{"compound": "Pca21 Bi2MoO6 (120)/Cmcm InPO4 (010) heterointerface", "method": "r²SCAN+rVV10 with HSE06 band edges", "VBO (Bi2MoO6 − InPO4) [eV]": 1.98, "CBO (Bi2MoO6 − InPO4) [eV]": 0.50}
{"compound": "I-42d MgGeAs2 (001)/Cmce Ba2PdF6 (100) heterointerface", "method": "r²SCAN+rVV10 with HSE06 band edges", "VBO (MgGeAs2 − Ba2PdF6) [eV]": 2.77, "CBO (MgGeAs2 − Ba2PdF6) [eV]": 0.26}
{"compound": "P-3m1 BaMg2Sb2 (0001)/I4122 CdAs2 (100) heterointerface", "method": "r²SCAN+rVV10 with HSE06 band edges", "VBO (BaMg2Sb2 − CdAs2) [eV]": 0.08, "CBO (BaMg2Sb2 − CdAs2) [eV]": 0.34}
{"compound": "P213 RuSi(100) on P-4m2 CdZnTe2(100) [zincblende (110)]", "method": "r²SCAN+rVV10 with HSE06 band edges", "VBO (RuSi − CdZnTe2) [eV]": 0.58, "CBO (RuSi − CdZnTe2) [eV]": -0.25}